Computed values

When interstitial F in a stack of amorphous HfO2 and amorphous SiO2 between TiN(001) electrodes with 1.7 more O per nm² (2.6 Å inside the electrode from interface 1 (with the amorphous HfO2), 8.6×10¹³ per cm²) is calculated with GGA-PBEsol (remark: one site in one model; not checked against measurements), the E_form (EF = electrode Fermi level, μ referenced to molecular F2) is 1.88 eV.
When the Cl_O substitutional defect in the TiN(001)/m-HfO2(010)/TiN(001) heterostructure with 3.7 O/nm² in excess (in m-HfO2, 10.2 Å from the outermost atomic plane of the electrode at interface 1, coordinated by 3 Hf, 9.4×10¹³ cm⁻²) is calculated with r²SCAN (remark: one site in one model; includes a wider rearrangement of the stack; not checked against measurements), the E_form (EF = electrode Fermi level, μ referenced to molecular Cl2 and O2) is 4.56 eV.